Computed values

formula	symmetry	functional	result
orthorhombic LaPt5Si3	Cmcm	DFT (r2SCAN)	absorption of a small sphere in water (400 to 700 nm) 15 μm²/μm³; absorption of a small sphere in water (700 to 1350 nm) 5.7 μm²/μm³
Nb2V3Si	P63/mmc	DFT (r2SCAN)	permittivity at 633 nm (ε1) -4.3; permittivity at 633 nm (ε2) 31